With HSE06-D3(BJ)//r2SCAN+rVV10, we obtain for the etch step (*N)2(*NH)Si(CF3) + HF(g) → (*N)2(*NH)SiF + CHF3(g) (HF replacing CF3) on NH2/NH-terminated β-Si3N4(0001) (6.0 NH2/nm², 6.0 NH/nm²) (1.50 nm² cell) (remark: r2SCAN+rVV10 missed its lab check on barriers; a higher saddle may lie on the way; a lower path may exist) a ΔE‡ relative to the adsorbed reactants of 2.75 eV, a ΔE‡ measured from the separated reactants of 2.11 eV and a reverse activation energy relative to the adsorbed products of 4.16 eV.

With r²SCAN, we obtain for an O atom (bonded to 2 In, 1 Ga and 1 Zn; 3.33 Å from the defect) at interstitial H (charge -1; as H on metal; nearest metals In at 1.8 Å, Ga at 2.5 Å, Zn at 2.7 Å, In at 3.0 Å and Ga at 3.1 Å) in amorphous InGaZnO_x (In/Ga/Zn molar ratio 3/2/1) (remark: such values missed their lab check; a learned potential made the glass; usually not the lowest form at this charge) a ¹⁷O quadrupolar coupling constant C_Q of 3.10 MHz and an EFG asymmetry parameter η of 0.21.

Calculations on Fe incorporated on the Zr sublattice (FeZr) in baddeleyite (zirconium dioxide) (charge -1, 5 unpaired electrons) with GGA-PBEsol yield a d(Fe–O) for the 7th nearest O atom of 2.41 Å and a bond-stretching force constant k between Fe and its 7th closest O atom of -1.9 eV/Å².

With GGA-PBEsol, we obtain for randomly distributed substitutional F on Ru sites in ruthenium aluminide (RuAl) (#221) (11.8 per 100 lattice sites, or 24% of the Ru sites) (remark: the lattice partly rebuilt itself on relaxing) a DOS at E_F of 0.63 states/(eV atom).